{"compound": "zinc-blende ZnSe", "space_group": "F-43m", "system": "+1% biaxial strain in the (001) plane", "experimental value": "unstrained ZnSe (zincblende, F-43m): band gap = 2.82 eV (direct)", "method": "DFT-PBEsol", "calculated energy gap [eV]": 1.15}